SiF₃(NHCH₃) + H₂O reaction yielding CH₃(NH₂) + SiF₃(OH) in water, 1 mol dm⁻³ in pure water, undissociated forms, no explicit solvent by r²SCAN-D4/SMD//B3LYP-D4 (remark: checked against only a few measurements) → ΔG at 25 °C -42.1 kJ/mol
interstitial oxygen close to the interface between Al₂O₃ and GaN(0001), 5.1 Å into a-Al₂O₃ from interface 2, N-face GaN(000-1)/a-Al₂O₃, bonded to 2 Al + 1 O for q = 0, to 3 Al for q = -2 by HSE06 (remark: one site in one model; a metastable level; the defect moves or rebonds away from this site; its depth differs with its charge; this method missed its lab check; includes rebonding) → mass-weighted displacement ΔQ between charge states 0 and -1 3.3 amu^½ Å
CoCl₂ (bulk) (R-3m), etch reaction CoCl2(s) + 2 Hdmae(g) → Co(dmae)2(g) + 2 HCl(g) (dmae = 2-dimethylaminoethoxide) by r²SCAN+rVV10 → overall energy of reaction per atom etched 1.94 eV
decomposition of MoCl₅* to MoCl₄* + Cl* over silicon-terminated Mo₃Si(110) with preadsorbed hydrogen (14.8 atoms/nm²), 1.35 nm² surface supercell by rev-vdW-DF2 (remark: the layer rearranges into a higher form than its reference, and a lower one may exist; a lower path, on which other bonds change too, may exist) → Mo-Cl separation at the saddle point for the dissociating bond 3.20 angstrom, magnitude of the TS imaginary frequency with the slab atoms held fixed 43 cm⁻¹, net QTAIM charge on the adsorbate in the transition state -1.73 e, ZPE(TS) − ZPE(reactant state) -0.01 eV
Pb adatom on a free-standing 1T-PtS₂ monolayer containing a single top-layer S vacancy by HSE06+rVV10 on r²SCAN+rVV10 geometries (remark: the same calculation in r2SCAN+rVV10 missed its lab check) → binding energy at the most stable site, relative to the free atom (positive = bound) 3.91 eV, lowest-energy-site energy with respect to an adatom on the pristine monolayer -2.36 eV
reaction HCOOH* → HCO* + OH* on Ru(10-15) precovered with 1.2 dmbd per nm², 1.69 nm² cell, dmbd: 2,3-dimethylbutadiene by harmonic transition-state theory on rev-vdW-DF2 (remark: this method missed its lab check on clean surfaces' barriers; any barrier to entering the layer is left out) → base-10 logarithm of the reaction probability per incident gas molecule at 300 °C, if not blocked by the layer 0.0
4H-silicon carbide, Ti-Cl pair (Ti_Si–Cl_C), 4H polytype, charge -1, spin 1, on the quasi-cubic site of C and the quasi-cubic site of Si, about Cs symmetry, nucleus: Ti with 4 C at 2.05 to 2.47 Å and 1 Cl at 2.37 Å, part of the defect and with the most spin by HSE06 (remark: transition-metal guests' couplings missed their lab check; much of the isotropic part may be the PAW potential's error; the orbital term is left out, and may be large) → smallest-magnitude principal value of the ⁴⁷Ti hyperfine tensor 17.3 MHz, principal titanium-47 hyperfine parameter of intermediate magnitude 31.0 MHz, largest-magnitude principal value of the ⁴⁷Ti hyperfine tensor 32.3 MHz, core spin-polarisation contribution to the ⁴⁷Ti Fermi contact term 34.9 MHz
Ni2Si (Pnma), free-standing 0.64 nm diameter [001] nanowire, 21 atoms per repeat, as Ni14Si7 by PBEsol on rescaled r²SCAN geometries (remark: functionals differ widely on its moments) → max. site magnetic moment 0.00 μ_B
amorphous oxide with a metal composition of In:Ga:Zn = 1:4:1, O atom (neighbours Ga at 1.86 Å (which has 4 O), Ga at 1.90 Å (4 O), Ga at 2.03 Å (5 O); 2.52 Å from the defect) at an O vacancy (charge +2; the missing O was bonded to 1 In and 2 Ga; nearest metals Ga at 2.6 Å, In at 2.6 Å, Ga at 2.8 Å, Ga at 3.0 Å and Ga at 3.2 Å) by LAK ΔSCF on r²SCAN geometries (remark: not checked against measurements; a learned potential made the glass; without the cell's charged background, about 0.2 eV higher per unit of positive charge) → oxygen 1s core-level binding energy minus its mean value in the film without defects 0.58 eV
molybdenum monocarbide (P-6m2), Pt interstitial (Ptᵢ) by optB86b-vdW on r²SCAN geometries (remark: not checked against measurements; it pushes an atom of C off its site) → dissolution energy of Pt, referenced to bulk Pt 9.70 eV
oxygen-modified germanium (100) (starting surface: clean, p(2×2) asymmetric dimers, amount added: 0.8 atoms/nm²), recoil ejection of GeO from the surface, kick along the outward normal to the group GeO as a whole with ligands that it shared with its neighbours, which has 2 Ge-Ge and 1 O-Ge bonds to the surface and whose Ge lies 0.07 Å below the highest atom, 1.28 nm² cell at 0 K by r2SCAN (remark: on a coarse k-mesh that may miss the band edges) → calculated slab band gap before the recoil 0.55 eV
gas-phase protolysis Ru(Me-amd)2(CO)2 + (CH3)3CNH2 → Ru((CH3)3CNH)(Me-amd)(CO)2 + HMe-amd, HMe-amd: N,N'-dimethylacetamidine, Me-amd: N,N'-dimethylacetamidinate by PW6B95-D3(BJ)//ωB97X-D3(BJ) (remark: the same calculation in ωB97M-V missed its lab check on activation energies; the saddle lies below the separated products) → activation enthalpy at 298 K relative to the separated reactants on the singlet surface -16.5 kJ/mol
amorphous Ga-Zn oxide (Ga:Zn = 1:1), O atom (bonded to 2 Ga and 1 Zn at 1.83 to 2.18 Å), defect-free, quenched sample 4 by r2SCAN (remark: such values missed their lab check; a learned potential made the glass) → ¹⁷O quadrupole coupling constant (C_Q) -5.78 MHz, EFG asymmetry parameter η 0.32
bare Mo(110) surface, band of the C-C stretch of CH3 bonded to C (mixed with the symmetric N-C stretch of CH bonded to two C and N; the 3rd highest in wavenumber of 3 such; one mode per cell) at the reacting site after the step SiH3(NiPr2) → SiH3* + NiPr2*, 1.1 nm² supercell by r²SCAN+rVV10 (remark: the product may have lower forms) → average length of the stretching bonds 1.526 angstrom, longitudinal Cartesian force constant between the bonded atoms 16.8 eV/Å², portion of the band attributable to the stated motion 39 %
Ta₂AlC (P6₃/mmc), Fe diffusion via vacancies, Al-site substitutional–vacancy pair, vacancy also on the Al site by optB86b-vdW on r²SCAN geometries (remark: the same calculation in r2SCAN missed its lab check) → Q at fixed vacancy concentration 0.90 eV
outward diffusion of B at the Si-terminated ZrSi2(021) surface, axes c < a < b, 1.6 B atoms/nm², from its most stable site 2.58 to 5.16 Å deep to that up to 2.58 Å deep by BEEF-vdW + harmonic transition-state theory on rescaled rev-vdW-DF2 geometries and vibrations (remark: not checked against measurements; metastable, as a structure with a displaced host atom lies lower; the saddle leads to a state with a displaced host atom) → rate constant at 200 °C expressed as log₁₀(k/s⁻¹) 5.6, rate constant at 300 °C expressed as log₁₀(k/s⁻¹) 6.9, rate constant at 400 °C expressed as log₁₀(k/s⁻¹) 7.7
CF₂C(O)CC(CF₃)O adsorbed on the Al/Cu-terminated (001) surface of η2-CuAl, indexed with b < c < a by r²SCAN+rVV10//rev-vdW-DF2 (remark: the same calculation in rev-vdW-DF2 missed its lab check) → ΔE_f [H₂O(g)/CH₄(g)/HF(g)/H₂(g) reference] 8.37 eV
nickel monoaluminide (Pm-3m), titanium atoms randomly occupying aluminum lattice sites, Al-site fraction 12%, overall site fraction 6.1/100 by PBEsol → ρ_calc 6.16 g/cm³, ΔV/V_0 vs. the defect-free crystal with equal site count (uncertainty ≥ 0.5 percentage points) 1.9 %
gas-phase reaction W(CO)5(CNMe) → W(CO)4(CNMe) + CO, CNMe: methyl isocyanide by a collision-limit estimate on ωB97M-V//PBE0-D3(BJ) (remark: not checked against measurements) → upper limit of log10 k∞ (k∞ in s⁻¹) at 200 °C -1.4, upper limit of log10 k∞ (k∞ in s⁻¹) at 300 °C 2.1, upper limit of log10 k∞ (k∞ in s⁻¹) at 400 °C 4.5
cadmium selenide (P6₃mc), tellurium on a selenium site at an I2-type (0001) stacking fault, charge state 0 by r²SCAN (VASP) → relaxation volume Ω_rel in the bulk-like region distant from the fault 11.3 Å3
Si2N2O (Cmc21), Co on Si's site, charge -2, spin 3/2, about C1 symmetry, nucleus: O with 1 Si at 1.56 Å and 1 Co at 1.87 Å, 1.87 Å from the atom with the most spin by r²SCAN on HSE06 geometries (remark: in a test radical the isotropic part was over 25% off the all-electron value) → Fermi contact hyperfine coupling a_iso of ¹⁷O -17.0 MHz, A_dip(¹⁷O) (A∥ = A_iso + 2A_dip) -2.42 MHz
the gas-phase protolysis Ta(CH3O)2Br3 + CH3OH → Ta(CH3O)3Br2 + HBr by ωB97X-D3(BJ) → interatomic distance R(Ta-O) of the newly created bond in the first product 1.88 angstrom, Ta–O Mayer bond order in the first product (new bond) 1.16, Hirshfeld charge q(Ta) in the first product 0.72 e, d(H–Br) of the new bond in the second product 1.42 angstrom, Mayer bond order (MBO) of the newly formed H–Br bond in the second product 0.99
reaction Pt(CH3)3(Cp)* → Pt(CH3)3* + (Cp)* on Si-terminated PtSi(011) (axes b < a < c) precovered with 3.8 N(CH3)2 per nm², 1.58 nm² surface supercell by rev-vdW-DF2 (remark: DFT didn't follow the whole path) → Pt-C separation at the saddle point for the dissociating bond 3.47 angstrom, magnitude of the TS imaginary frequency with the slab atoms held fixed 43 cm⁻¹, net QTAIM charge on the adsorbate in the transition state -1.11 e, ZPE(TS) − ZPE(reactant state) -0.10 eV
aqueous-phase oxidation of the Si-Si bond of SiH(OSiH₃)(SiH₃)-SiH₃ (Si native-oxide cluster model) by H₂O₂ + NH₃, multi-step oxidation pathway, 3 extra explicit waters, 1 mol L⁻¹ pre-associated etchant by LC-ωPBE-D3(BJ)/SMD//B3LYP-D4 (remark: this method missed its lab check; in ωB97M-V/SMD it lies below a neighboring minimum, so is no barrier from that side) → relative Gibbs energy of TS1 (Si-O bond forming and H transfer, 25 °C, separated reactants taken as zero) 34.2 kJ/mol